Simulation summary

Within OFR2, MgAu2Zn [Immm] is found to have a density of states within about 0.4 eV of the Fermi energy of 0.242 states/eV per atom. Na substituting for Ti in rock-salt TiN [Fm-3m] (1 in 27) was studied in AM05, where its density of states within about 0.4 eV of the Fermi energy equals 0.390 states/eV per atom.